Simulation summary

crystal, symmetry, system, method, density of states within about 0.4 eV of the Fermi level [states/eV per atom]
Hf2Zr3N5, C2/m, -, PBEsol, 0.322
SiGe₂C, P4̄m2, "Ga_{Si} center, 1 in 8", PBE, 0.140